rev-vdW-DF2 predicts that an adlayer of CHC on Si-terminated ZrSi2(021) (axes c < a < b) (0.92 nm² cell) (remark: the surface itself rearranges) has a work function of the adsorbate-covered surface at 9.8 per nm² of 3.37 eV, a Bader net charge per adsorbed species (mean) at 9.8/nm² of -1.98 e, a work function of the adsorbate-covered surface at 12.0 per nm² of 3.59 eV and a Bader net charge per adsorbed species (mean) at 12.0/nm² of -1.67 e.

PBEsol (partly with r²SCAN force constants) + T-matrix and Boltzmann transport gives Si on the O site (Si_O) in alpha-aluminium oxide [R-3c, no. 167] (Si shifted off its lattice site (interstitial-like, adjacent vacancy), net defect charge +4, no phonon scattering by carriers, direction-averaged) (remark: the same calculation in r2SCAN missed its lab check on dopants that give free carriers; the defect's scattering is probably a little low) a threshold defect concentration (10% decrease in lattice thermal conductivity κ_lat, 300 K) of 1.5e+19 cm^-3 and a threshold defect concentration (50% decrease in lattice thermal conductivity κ_lat, 300 K) of 2.2e+20 cm^-3.

ωB97M-V//r²SCAN+rVV10 gives the reaction Si(nBu)(OH)3 → C4H11O3Si* + H* (by O-H scission, opening one of the surface's Si-O bonds; Si(nBu)(OH)3 = butyltrihydroxysilane) on a-SiO2 with a surface OH coverage of 4.1 per nm² (1.45 nm² surface unit cell) (remark: not checked against measurements; one patch of a glass that a learned potential made; the slab has a lower form) an energy change from isolated reactants to adsorbed products, surface annealed of -1.77 eV.

r²SCAN+rVV10//rev-vdW-DF2 predicts that HCOOH* dissociation to HCOO* and H* on the Ru(0001) surface with 1.9 preadsorbed EtCp ligands per nm² (1.59 nm² surface supercell) (remark: not checked against measurements) has a surface reaction energy ΔE, each adsorbate in its own cell of -1.51 eV.

r²SCAN predicts that In2O3:Si (Ia-3, 6.25% of In sites, [Si] = 1.9×10²¹ cm⁻³) (periodically repeated neutral dopants, site with 6 O neighbors and point symmetry -3, r2SCAN lattice constants of the pristine host, no SOC) (remark: the same calculation in HSE06 missed its lab check; another form is close in energy, and other methods may prefer it) has an optical band gap widening of the undoped host with the same number of electrons in the rigid-band model of 1.716 eV, a m*_e,opt of the undoped host in the RBA at matched carrier density of 0.463 m0 and a rigid-band unscreened plasma energy of the pristine host at equal electron density of 2.38 eV.

ωB97M-V/SMD//B3LYP-D4 gives the aqueous cleavage of the Hf-N bond of Hf(NH2)3-NHHf(NH2)3 (a cluster model of a nitrogen-rich nitride of Hf) by HF2⁻ (3 extra explicit H2O, [etchant] = 1 M, incoming ligand coordinates to the metal first) (remark: this method missed its lab check; includes the metal's uptake of water; the metal may hold too few waters; forms with a further bridge, which can be much lower, were left out) an electronic energy of the pre-reaction complex with respect to the separated reactants of -458.1 kJ/mol, a relative electronic energy of TS1 (Hf–F bond forming, separated reactants = 0) of -464.8 kJ/mol, an electronic energy of the first intermediate (bond intact, new non-water ligand on the metal) relative to the separated reactants of -524.5 kJ/mol, an electronic energy change from the separated reactants to the second transition state, in which a new Hf–F bond is formed of -478.2 kJ/mol, a ΔE_elec (separated reactants → Int2, bond intact, new metal-bound group other than H2O) of -551.3 kJ/mol and an electronic energy ΔE of the third TS (transfer of H) measured from the isolated reactants of -524.0 kJ/mol.

PBEsol on rescaled r²SCAN geometries gives a freestanding (001) thin film (t = 0.39 nm) of tungsten silicide (WSi2) [I4/mmm, no. 139] (3-atomic-layer slab, both surfaces Si-terminated, unrelaxed spacing of 1.29 Å to the subsurface W layer, T = 300 K, transport along [110]) (remark: not checked against measurements; a lower magnetic state may have been missed) a ballistic conductance per unit width of 7.55 G₀/nm, a specific ballistic conductance G_b/A of 1.50 ×10¹⁵ S/m², a bulk-normalized ballistic conductance per area of 10.9 and a bulk-normalized conductivity (CRTA, same τ as bulk) of 8.50.

r²SCAN + SOC + Boltzmann transport with a constant mean free path gives ScPtGe [Pnma] (r2SCAN structure, axes b < a < c) (remark: the same calculation in r2SCAN missed its lab check; so anisotropic that a polycrystal's value can lie far from the mean) an initial slope dρ_H/dB of the ordinary Hall resistivity for B ∥ a at 295 K (negative if electron-like) of 3.19 ×10⁻¹⁰ m³/C, a 295 K ordinary Hall coeff. (low field, B along b, − for electrons, + for holes) of 2.78 ×10⁻¹⁰ m³/C, an ordinary Hall resistivity per unit field ρ_H/B at 295 K for weak B along c (negative for electron-like conduction) of 1.50 ×10⁻¹⁰ m³/C and an ordinary Hall coefficient R_0 in the weak-field limit at 295 K, averaged over directions (negative for electron-like carriers) of 2.49 ×10⁻¹⁰ m³/C.